{"formula": "tetragonal ZnSc2Y", "sg": "P4/mmm, tetragonal", "xc": "rVV10", "density of states N(E) averaged over approximately EF ± 0.4 eV [states/eV per atom]": 1.321}
{"formula": "L12 Pt3Cr", "xc": "GGA-PBEsol", "density of states N(E) averaged over approximately EF ± 0.4 eV [states/eV per atom]": 1.093, "spin polarization near the Fermi level [%]": 57.35, "maximum local spin moment [Bohr magnetons]": 2.651, "E_MCA (positive: easy axis, negative: easy plane) [meV per atom]": 0.000, "magnetocrystalline anisotropy energy per unit volume (positive values favor an easy axis) [MJ/m³]": 0.000, "orbital moment m_orb of the most strongly magnetic element [Bohr magnetons]": 0.138, "measured": "ordered moment 2.22 μB (for Cr, 300 K, ordered alloy)"}
{"formula": "hexagonal Ga2CoTi6", "sg": "P-62m, hexagonal", "xc": "r²SCAN", "density of states N(E) averaged over approximately EF ± 0.4 eV [states/eV per atom]": 1.104}
{"formula": "L11 AgPd", "case": "neutral Pd vacancy, supercell size: 32 atoms", "xc": "SG4", "density of states N(E) averaged over approximately EF ± 0.4 eV [states/eV per atom]": 0.518}
{"formula": "tetragonal Ti2ZrHfAs2", "sg": "I4mm, tetragonal", "case": "neutral Ti on the Zr site, supercell size: 30 atoms", "xc": "GGA-PBEsol", "density of states N(E) averaged over approximately EF ± 0.4 eV [states/eV per atom]": 0.593}
{"formula": "rhombohedral Ti4MgS8", "sg": "R-3m, rhombohedral", "case": "substitutional N impurity at the S site (3-fold site), 1/32 substitution", "xc": "DFT-LDA", "density of states N(E) averaged over approximately EF ± 0.4 eV [states/eV per atom]": 0.438}
{"formula": "orthorhombic CuAg5Mg2", "sg": "Pbam, orthorhombic", "case": "substitutional Zn impurity at the Mg site, 1/8 substitution", "xc": "GGA-PBEsol", "density of states N(E) averaged over approximately EF ± 0.4 eV [states/eV per atom]": 0.288}
{"formula": "hexagonal Al3Ti6C2N", "sg": "P6322, hexagonal", "xc": "r²SCAN", "density of states N(E) averaged over approximately EF ± 0.4 eV [states/eV per atom]": 0.390, "ΔH_mix relative to Ti2AlN (P63/mmc) and Ti2AlC (P63/mmc) [meV per atom]": -12.36}
{"formula": "monoclinic Pt2Ti2S3Se5", "sg": "Pm, monoclinic", "case": "neutral Pt vacancy (site 2 of 2), supercell size: 24 atoms", "xc": "HSE06+D3(BJ)", "density of states N(E) averaged over approximately EF ± 0.4 eV [states/eV per atom]": 0.200}
{"formula": "Ba6RhPd2Au", "sg": "R3", "xc": "GGA-PBEsol", "density of states N(E) averaged over approximately EF ± 0.4 eV [states/eV per atom]": 0.609}
{"formula": "hexagonal SnAg2La", "sg": "P63/mmc, hexagonal", "case": "substitutional Ge impurity at the Sn site, 1/8 substitution", "xc": "r²SCAN", "density of states N(E) averaged over approximately EF ± 0.4 eV [states/eV per atom]": 0.575}
{"formula": "orthorhombic GeSnC3", "sg": "Imm2, orthorhombic", "xc": "DFT-LDA", "density of states N(E) averaged over approximately EF ± 0.4 eV [states/eV per atom]": 0.147}